PBEsol+DMFT at 600 K with a fixed double counting, paramagnetic predicts that Nb4Fe4Si7 (I4/mmm) has a charge gap of the paramagnetic DMFT solution of 0.0 eV, a mass renormalisation factor within DMFT of 1.47, an electronic specific heat coefficient γ per formula unit from dynamical mean-field theory of 48.5 mJ/(mol K²), a largest instantaneous local magnetic moment along one axis from DMFT of 1.73 Bohr magnetons and a DMFT persistent local moment of 0.47 Bohr magnetons.
PBEsol+DMFT at 600 K with a fixed double counting, paramagnetic predicts that Ti3SnC (Cmcm) has a charge gap of the paramagnetic DMFT solution of 0.0 eV, a mass renormalisation factor within DMFT of 1.19, an electronic specific heat coefficient γ per formula unit from dynamical mean-field theory of 8.2 mJ/(mol K²), a largest instantaneous local magnetic moment along one axis from DMFT of 1.61 Bohr magnetons and a largest dynamically screened local magnetic moment along a single axis in the paramagnetic phase (DMFT) of 0.15 Bohr magnetons.
r²SCAN gives the (011) surface plane of ZrMnSi2 (Pbam) an E_surf of 2.1 J/m².
GGA-PBEsol gives Ni7GaAs2 (I4/mmm) a G-modulus of 67 GPa and a modulus of elasticity in tension of 180 GPa.
HSE gives TlSe-type InGaSe2 (I4/mcm) a calculated smallest direct band-gap energy Eg,dir of 0.18 eV.
r²SCAN gives the (001) surface plane of Tb2W2C3 (C2/m) an E_vac − EF of 4.5 eV.
r²SCAN predicts that LiNiO2 (C2/m) has a G-modulus of 83 GPa and a modulus of elasticity in tension of 207 GPa.
r²SCAN predicts that Mg3In5 (I4/mmm) has a magnetic moment of 0.0 Bohr magnetons per atom.
r²SCAN gives the (011) surface plane of MgRh2P (Pnma) an E_vac − EF of 4.2 eV.
r²SCAN gives MnPt2 (I4_1/amd) a compression modulus of 206 GPa.
r²SCAN predicts that beta-Y5Mg24 has a G-modulus of 22 GPa and a modulus of elasticity in tension of 57 GPa.
r²SCAN+U, with Tb³⁺ and U = 5 eV gives TbFeO3 (Pnma) (U: 5, valence: 3) a position of the highest occupied 4f level (r2SCAN+U) of -1.5 eV and a bottom of the unoccupied 4f states (r2SCAN+U) of 4.7 eV.
PBEsol+DMFT at 300 K with a fixed double counting, paramagnetic gives ZrMnFe (Amm2) (double counting: fixed, bands: pbesol, kelvin: 300) a charge gap of the paramagnetic DMFT solution of 0.0 eV, a largest dynamically screened local magnetic moment along a single axis in the paramagnetic phase (DMFT) of 1.83 Bohr magnetons and a largest instantaneous local magnetic moment along one axis from DMFT of 2.73 Bohr magnetons.
r²SCAN+rVV10 gives elpasolite Cs2LiLaBr6 (Fm-3m) a compression modulus of 21 GPa.
r²SCAN+rVV10 predicts that MgGa2GeN4 (I-42m) has a calculated density of 5.30 g cm⁻³, a formation energy with respect to competing phases of 24 meV/atom and a cohesion energy of 4.62 eV per atom.
r²SCAN predicts that the (110) surface of CdIn4Sb4S (Imm2) has an E_surf of 0.5 J/m².
r²SCAN gives CuCdGaS3 (Cm) a compression modulus of 74 GPa.
r²SCAN+rVV10 gives RbSnS3 (P-1) a G-modulus of 10 GPa and a modulus of elasticity in tension of 27 GPa.
r²SCAN gives TiWB2 (Amm2) a magnetic moment of 0.0 Bohr magnetons per atom.
r²SCAN gives Ti3Mn (Fm-3m) a ΔHf of -0.1 eV per atom.
the RPA on the volume (on r²SCAN's orbitals) predicts that Li7TaO6 (P1) has a volume in the random-phase approximation of 8.92 Å^3/atom.
r²SCAN+rVV10 gives Ti5Te4 (I4/m) (non-spin-polarized) a compression modulus of 75 GPa.
r²SCAN+DMFT at 600 K with a fixed double counting predicts that B2 TiBe has a smaller of the magnetic-ion shares of the valence and conduction band edge states in DMFT, taken as 0 when no gap exists or a wide band sets it of 0.00 %.
r²SCAN gives LaCoAl4 (Pmma) a calculated bandgap energy of 0.0 eV.